DFT results

[HSE06] w-AlN, Ti_Al center, charge -1, spin 1, about C3v symmetry, nucleus: Ti with 4 N at 2.07 to 2.22 Å, part of the defect and with the most spin (remark: transition-metal guests' couplings missed their lab check; the orbital term is left out, and may be large): axial ⁴⁷Ti hyperfine coupling b (A∥ = a + 2b) = -4.38 MHz
[r2SCAN on HSE06 geometries] 4H-SiC in P63mc, Ti on Si's site next to interstitial O, 4H polytype, charge +1, spin 1/2, on the quasi-cubic site of Si, about Cs symmetry, nucleus: Ti with 1 O at 1.93 Å and 5 C at 1.97 to 2.83 Å, part of the defect, 2.35 Å from the atom with the most spin (remark: transition-metal guests' couplings missed their lab check; the orbital term is left out, and may be large; in a test radical the isotropic part was over 25% off the all-electron value): axial ⁴⁷Ti hyperfine coupling b (A∥ = a + 2b) = 2.34 MHz
[HSE06] HfSiO4 in I41/amd, Si_Hf-Ti_Hf pair, charge -1, spin 1/2, about Cs symmetry, nucleus: Ti with 7 O at 1.97 to 2.21 Å, part of the defect and with the most spin (remark: transition-metal guests' couplings missed their lab check; the orbital term is left out, and may be large): axial ⁴⁷Ti hyperfine coupling b (A∥ = a + 2b) = 16.7 MHz
[DD-PBE0 on HSE06 geometries] MgO in Fm-3m, Sc on Mg's site next to Ti on Mg's site, charge +1, spin 1, about C2v symmetry, nucleus: Ti with 6 O at 2.13 to 2.16 Å, part of the defect and with the most spin (remark: transition-metal guests' couplings missed their lab check; the orbital term is left out, and may be large): axial ⁴⁷Ti hyperfine coupling b (A∥ = a + 2b) = -5.95 MHz
[r2SCAN on HSE06 geometries] rutile TiO2, Mg_Ti-V_O pair, charge -1, spin 1/2, about C1 symmetry, nucleus: Ti with 6 O at 1.92 to 2.00 Å, 3.58 Å from the atom with the most spin, mean of 2 alike (remark: hardly checked against measurements for such a metal; the orbital term is left out, and may be large; in a test radical the isotropic part was over 25% off the all-electron value): axial ⁴⁷Ti hyperfine coupling b (A∥ = a + 2b) = -0.39 MHz
[DD-PBE0 on HSE06 geometries] monoclinic ZrO2, F_O-Ti_Zr pair, charge -1, spin 1, on the O site with 3 Zr at a mean 2.09 Å, about C1 symmetry, nucleus: Ti with 6 O at 2.14 to 2.29 Å and 1 F at 2.20 Å, part of the defect and with the most spin (remark: transition-metal guests' couplings missed their lab check; the orbital term is left out, and may be large): axial ⁴⁷Ti hyperfine coupling b (A∥ = a + 2b) = -2.54 MHz